With r2SCAN+U, we obtain for Rb2Ba4Mn5TeO18 in R-3m, rhombohedral a calculated minimum direct energy gap of 2.23 eV.
With r2SCANh, we obtain for InAl3O6 in R3 a calculated minimum direct energy gap of 5.56 eV, a ρ of 5.19 g/cc and an energy relative to the most stable decomposition products of 63 meV/atom.
With HSE06, we obtain for Bi2GeTe4 in R-3m, rhombohedral a calculated minimum direct energy gap of 1.03 eV and a calculated SOC-corrected band gap of 0.00 eV. Experiment gives it a band gap of 0.18 eV.
With HSE06, we obtain for Y3OsO7 in Cmcm, orthorhombic a calculated minimum direct energy gap of 2.43 eV.
Calculations on CuGaSnSeS3 in P1, triclinic with HSEsol yield a calculated minimum direct energy gap of 2.00 eV, a calculated SOC-corrected band gap of 1.98 eV, a ρ of 4.58 g/cc and an energy relative to the most stable decomposition products of 45 meV/atom.
Calculations on stannous tungstate in P21/c, monoclinic with HSE06 yield a calculated minimum direct energy gap of 3.17 eV and a calculated SOC-corrected band gap of 3.10 eV. When SnWO4 (β, P213) is measured, the optical gap is 2.91 eV (powder, microcubes).
Calculations on Sb2AsSe2 in C2/m, monoclinic with HSE06 yield a calculated minimum direct energy gap of 0.56 eV and a calculated SOC-corrected band gap of 0.33 eV.
With r2SCAN+U, we obtain for LaNiF6 in P-1, triclinic a calculated minimum direct energy gap of 1.50 eV.
Calculations on MgGa2GeO6 in R3, rhombohedral with PBE0 yield a calculated minimum direct energy gap of 5.76 eV, a calculated SOC-corrected band gap of 5.59 eV and a ρ of 5.76 g/cc.
Calculations on InNHF in P21, monoclinic with HSE06+D3 yield a calculated minimum direct energy gap of 2.48 eV, a calculated SOC-corrected band gap of 2.48 eV and an energy relative to the most stable decomposition products of 47 meV/atom.
Calculations on Mg2Zn3As2Te2 in P-421m, tetragonal with r2SCAN+rVV10 yield a calculated minimum direct energy gap of 0.48 eV.
Calculations on SnSiO4 in I41/amd, tetragonal with HSE06 yield a calculated minimum direct energy gap of 4.25 eV and a calculated SOC-corrected band gap of 4.26 eV.
Calculations on Gd3Al4SiO11N in F222, orthorhombic with HSE06 yield a calculated minimum direct energy gap of 3.93 eV.
With r2SCAN, we obtain for beta-lithium aluminum oxide a calculated minimum direct energy gap of 6.03 eV.
Calculations on Hg5Cd31Te28Se8 in P-4m2, tetragonal with HSE06 yield a calculated minimum direct energy gap of 1.05 eV.
Calculations on Tl2TiO5 in Pnma, orthorhombic with HSE06 yield a calculated minimum direct energy gap of 1.83 eV.
With HSE06, we obtain for BaO3 in P-421m, tetragonal a calculated minimum direct energy gap of 4.33 eV and a calculated SOC-corrected band gap of 4.28 eV.
Calculations on PbCd3Si2O9 in P21/c with HSE06 yield a calculated minimum direct energy gap of 2.19 eV and a calculated SOC-corrected band gap of 2.19 eV.
With HSE06, we obtain for NaPtSc6I12 in R-3, rhombohedral a calculated minimum direct energy gap of 0.67 eV.
With HSE06, we obtain for ZnSiP2 in Pna21 a calculated minimum direct energy gap of 2.26 eV, a ρ of 3.38 g/cc and an energy relative to the most stable decomposition products of -144 meV/atom. In experiments on ZnSiP2 (I-42d), the smallest direct gap is 3.03 eV (80 K, thermoreflection) and the density is 3.39 g/cm³ (X-ray).
Calculations on BaBeO2 in Cmce, orthorhombic with HSE06 yield a calculated minimum direct energy gap of 5.71 eV.
Calculations on Li2SrSn2Te4 in R-3m with HSE06 yield a calculated minimum direct energy gap of 1.66 eV.
With HSE06, we obtain for calcium sulphate in P6222, hexagonal a calculated minimum direct energy gap of 7.66 eV.
Calculations on Y3SiN4F in I4/mcm, tetragonal with HSE06 yield a calculated minimum direct energy gap of 3.08 eV and a calculated SOC-corrected band gap of 3.01 eV.